formula; space group; method; result
KIrS2; R3m, no. 160; SevenNet-l3i5 (machine-learned potential); "Voigt–Reuss–Hill shear modulus 25.36 GPa; aggregate Young's modulus Y (VRH) 67.14 GPa; elastic tensor component C11 112.7 GPa; elastic tensor component C12 58.35 GPa; elastic tensor component C13 33.36 GPa; elastic tensor component C33 101.7 GPa"
AgZnPS3O; P1, no. 1; DFT (PBEsol); "Voigt–Reuss–Hill shear modulus 17.44 GPa; aggregate Young's modulus Y (VRH) 45.23 GPa; maximum phonon frequency at Γ (simulation cell) 962.8 cm^-1; energy relative to the composition-weighted average of AgZnPO4 and AgZnPS4 in their I-4 forms 18.57 meV atom⁻¹; VRH Poisson's ratio 0.297; longitudinal sound velocity vl (polycrystalline) 3.979 km/s"